Calculated properties

F10 Sr4 Yb1 (I4/mmm, no. 139) by r²SCAN => interband ε2 (0.5 eV) 0.10, interband ε2 (0.75 eV) 0.07, interband ε2 (1 eV) 0.05, interband ε2 (1.25 eV) 0.17, interband ε2 (1.5 eV) 0.44, interband ε2 (2 eV) 0.54
NiCu6 (R-3m) by r²SCAN => mean Bader charge (Ni) -0.07 e, mean Bader charge (Cu) 0.01 e
tellurium dioxide (P-1, no. 2) by r2SCAN+rVV10 => electrons per atom (filled shells, Te 5s) 1.5, band centre from the valence band top (filled shells, Te 5s) -8.45 eV, electrons per atom (filled shells, Te 5p) 1.8, band centre from the valence band top (filled shells, Te 5p) -4.64 eV, electrons per atom (filled shells, O 2p) 5.0, band centre from the valence band top (filled shells, O 2p) -3.15 eV
La5In2Sn2 (Cmce) by r²SCAN => resistivity times mean free path along worst axis 47.7 ×10⁻¹⁶ Ω m², spin polarisation of current 11 %
K3 La2 O6 Pr1 (C2/m, no. 12) by r²SCAN => electrons per atom (filled shells, Pr 5d) 1.3, band centre from the valence band top (filled shells, Pr 5d) -1.34 eV, electrons per atom (filled shells, O 2p) 4.9, band centre from the valence band top (filled shells, O 2p) -0.84 eV
Ir3 La2 Pt1 Si4 (P-4m2, no. 115), 193Ir Mössbauer effect by r²SCAN => mean isomer shift against Ir metal 0.68 mm/s
C₁₉H₁₅O₂P (P-1, no. 2) by r2SCAN+rVV10 => electrons per atom (filled shells, C 2p) 2.8, band centre from the valence band top (filled shells, C 2p) -4.94 eV, electrons per atom (filled shells, H 1s) 0.7, band centre from the valence band top (filled shells, H 1s) -6.13 eV, electrons per atom (filled shells, P 3p) 2.8, band centre from the valence band top (filled shells, P 3p) -2.75 eV
Fe1 Mo1 Sc1 (Imma, no. 74) by r²SCAN => shear modulus 54.8 GPa, Young's modulus 144 GPa, Poisson ratio 0.31, density 6.62 g/cm³, hydrostatic bulk modulus 127 GPa, universal anisotropy index 0.23